Computed values

| formula | space group | method | remark | result |
|---|---|---|---|---|
| Mg2C3 | C2/m | r2SCAN shifted to the HSE06 gap | - | refractive index at 589 nm (along b) 2.26; refractive index at 589 nm (at 25° from a) 2.40; refractive index at 589 nm (at 39° from c) 3.66 |
| Ag2PdBa8 | C2/m | r2SCAN | - | electrons per atom (filled shells, Ba 5p) 6.0; band centre from the Fermi level (filled shells, Ba 5p) -14.68 eV; electrons per atom (filled shells, Pd 4d) 9.7; band centre from the Fermi level (filled shells, Pd 4d) -3.13 eV; electrons per atom (filled shells, Ag 4d) 9.9; band centre from the Fermi level (filled shells, Ag 4d) -5.05 eV |
| Hf2ZnCaN4 | Cmcm | r2SCAN | - | nearest neighbours (Zn–N) 1.95 Å; nearest neighbours (Hf–N) 2.10 Å; nearest neighbours (Ca–N) 2.39 Å |
| LaSe2 | P4bm | r2SCAN+rVV10 | - | mean Bader charge (La) 1.83 e; mean Bader charge (Se) -0.92 e |
| MnBe2BaCl8 | R-3 | HSE06 | - | computed least direct gap 6.01 eV |
| ordered Ba0.25Sr0.75F2 | Pm-3m | r2SCAN | - | bulk over shear modulus 2.18; longitudinal sound speed 5.03 km/s; transverse sound speed 2.69 km/s; mean sound speed 3.00 km/s; Debye temperature 347 K; minimum lattice thermal conductivity 0.87 W/(m K) |
| SiH3I | P2_1/c | HSE06 | - | computed least direct gap 5.27 eV; computed band gap with spin-orbit coupling 4.86 eV; computed least direct gap with spin-orbit coupling 5.06 eV |
| NpNiLaO6 | P-31c | HSE06 | - | computed least direct gap 2.53 eV; computed band gap with spin-orbit coupling 2.33 eV |
| C11H18CdO10 | P-1 | r2SCAN+rVV10 | - | electron mass (at 12° from the normal to the bc plane) 1.7 m_e; electron mass (at 12° from b) 5.2 m_e |
| CeLiKBr5 | C2/c | r2SCAN+U | - | quadrupole coupling size (Li) 0.023 MHz; highest NQR line (Li) 0.012 MHz |
| MoSi2-type AlAu2 | - | r2SCAN | - | plasma frequency 7.64 eV; rms Fermi velocity 12.9 ×10⁵ m/s; resistivity times mean free path 11.1 ×10⁻¹⁶ Ω m²; lowest plasma frequency 6.57 eV; highest plasma frequency 8.11 eV; resistivity times mean free path along best axis 10.0 ×10⁻¹⁶ Ω m² |
| Ga2Au2ZrLa | P-6m2 | r2SCAN | - | electrons per atom (filled shells, La 5d) 2.1; band centre from the Fermi level (filled shells, La 5d) -2.28 eV; electrons per atom (filled shells, La 4f) 0.2; band centre from the Fermi level (filled shells, La 4f) -1.93 eV; electrons per atom (filled shells, Zr 4d) 3.1; band centre from the Fermi level (filled shells, Zr 4d) -2.48 eV |
| C2H8N2O3 | Pna2_1 | HSE06 | - | computed least direct gap 5.68 eV; computed band gap with spin-orbit coupling 5.65 eV |
| AuRhBaSb2 | P4/nmm | r2SCAN+rVV10 | - | unscreened plasma energy of free electrons 4.62 eV; least unscreened plasma energy over polarisations 3.47 eV; lowest plasmon 12.24 eV; plasmonic quality −ε1/ε2 at 633 nm 0.13; sunlight absorbed by an opaque piece 45 %; daylight through a 10 nm film 40 % |
| monoclinic potassium ytterbium tungstate | - | r2SCAN | - | other spins edge below the valence band top 0.25 eV; other spins edge above the conduction band bottom 2.84 eV |
| Ag2Cs3HP4O14 | P-1 | r2SCAN | - | field gradient Vzz (Ag) 3.13 ×10²¹ V/m²; field gradient's asymmetry (Ag) 0.65; field gradient Vzz (H) 0.47 ×10²¹ V/m²; field gradient's asymmetry (H) 0.31; quadrupole coupling size (H) 0.033 MHz; highest NQR line (H) 0.027 MHz |
| Ti5ZrC6 | C2/m | r2SCAN | metallic, and in good metals electrons carry most of the heat | bulk over shear modulus 1.39; longitudinal sound speed 9.74 km/s; transverse sound speed 5.90 km/s; mean sound speed 6.53 km/s; Debye temperature 883 K; minimum lattice thermal conductivity 2.5 W/(m K) |
| Zn2Au2AgSc | P-3m1 | r2SCAN | - | unscreened plasma energy of free electrons 5.86 eV; least unscreened plasma energy over polarisations 5.36 eV; lowest plasmon 10.92 eV; plasmonic quality −ε1/ε2 at 633 nm 0.79; sunlight absorbed by an opaque piece 31 %; daylight through a 10 nm film 33 % |
| Sc2ErLi3Se6 | C2/m | HSE06 | 4f levels left out | computed least direct gap 2.77 eV |
| C15H14INO | P2_1 | r2SCAN+rVV10 | - | mean Bader basin volume (C) 10.0 Å³; mean Bader basin volume (H) 6.5 Å³; mean Bader basin volume (O) 14.7 Å³; mean Bader basin volume (N) 10.9 Å³; mean Bader basin volume (I) 44.6 Å³ |
| PtK2Te2 | Immm | r2SCAN with spin–orbit coupling | - | valence spin splitting 0.00 meV; valence spin splitting coefficient α 0.00 eV Å; conduction spin splitting 0.00 meV; conduction spin splitting coefficient α 0.00 eV Å |
| AlTa3B4 | Pmmm | r2SCAN | - | absorption of a small sphere in water (400 to 700 nm) 9.9 μm²/μm³; absorption of a small sphere in water (700 to 1350 nm) 6.0 μm²/μm³ |
| Pt5SiAs | P4/mmm | r2SCAN | - | absorption of a small sphere in water (400 to 700 nm) 11 μm²/μm³; absorption of a small sphere in water (700 to 1350 nm) 2.8 μm²/μm³ |
| VCr2ScO6 | R3 | r2SCAN+U | - | volume 10.3 Å³ per atom |